formula; symmetry; case; method; remark; static dielectric constant κ; expt.
LiCuIn₂S₄; I4̄; -; PBE; doubtful; 10.6; -
alpha-V2O5; Pmmn; at 2 GPa; r²SCAN+D3(BJ)-ATM; -; 18.7; V2O5 (Pmmn) at ambient pressure: static permittivity 14